Calculated properties

At the PBE level, FeNiB2 (Pmn2_1, orthorhombic) shows a cell parameter a of 3.075 Å, a lattice parameter b of 5.195 Å and a lattice constant c of 3.960 Å. At the PBE level, the point defect Va(C)^× (next to 3 Hf and 3 Zr) in Hf2Zr2C3N (R3m, rhombohedral) (32-atom supercell, elemental reference states) shows an energy of formation of 1.61 eV. According to PBEsol, a W2CoNi(110) slab (Pmmm, orthorhombic) (4.3 Å thick layer) has a mean distance to the closest neighbouring atom of 2.473 Å, a slab thickness between the outermost nuclei of 2.685 Å and a shortest interatomic distance of 2.456 Å. According to HSE06, a sheet of Bi2InSbTe6 (Pm) (1 layer) has a calculated electronic band gap of 0.74 eV. According to HSE06@PBE, Hf3Si3N8 (R3, rhombohedral) has a calculated max. energy gap near EF of 4.028 eV and a calculated gap between the highest occupied and lowest unoccupied levels of 4.028 eV. At the rev-vdW-DF2 level, the point defect B(i)^× in NbRu3Al2 (Cmmm, orthorhombic) (24-atom supercell, elemental reference states) (remark: doubtful: it includes the strain energy of another functional's geometry) shows an energy of formation of 1.72 eV. According to PBEsol, MgCdZnO3 (P3m1, trigonal) ((0001) biaxial strain, ε∥ = -1%) has a cell parameter a of 3.068 Å and a lattice constant c of 7.762 Å. At the LDA level, HfSnGe2O8 (P-1, triclinic) shows an E_form of -2.49 eV per atom. At the PBEsol level, a Ga3AlN2P2(010) slab (Cm, monoclinic) (5.3 Å thick layer) shows an E_vac − E_CBM of 4.56 eV. According to r2SCAN, Nb2MoSi6 (C222, orthorhombic) has a cell parameter a of 4.716 Å, a lattice parameter b of 8.255 Å, a lattice constant c of 6.532 Å, a ρ_calc of 5.881 g/cm^3, a mean distance to the closest neighbouring atom of 2.551 Å and a shortest interatomic distance of 2.535 Å. According to PBE, a β-iron monoboride(010) slab (4.4 Å thick layer) has a vacuum work function of 4.95 eV. Experimentally, FeB (Pnma) has a work function of 3.6 eV. At the LDA (VWN)+SOC level, the (111) surface of ceria (cerium dioxide) (6.3 Å thick layer) shows a calculated electronic band gap of 1.65 eV. In experiments on bulk CeO2 (cubic, Fm-3m), the band gap is 3.2 eV. At the PBEsol level, a BaGe3(10-11) slab (P6_3/mmc, hexagonal) (7.7 Å thick layer) (remark: doubtful) shows a DOS within ~0.2 eV of EF of 0.320 states/eV per atom. At the LDA level, a Sr4MgZnN4(100) slab (Cmmm, orthorhombic) (10.8 Å thick layer) (remark: doubtful: it includes the strain energy of another functional's geometry) shows a surface energy of 0.75 J/m2. According to WC, a thin (001)-oriented layer of PbSe (lead selenide) (thickness of about 9 Å, with substitution of the outermost Pb by Sr) has an ionisation energy of 4.05 eV. At the PBEsol level, Hg2AsI (R3m, rhombohedral) shows an atomic volume of 33.4 A^3/atom.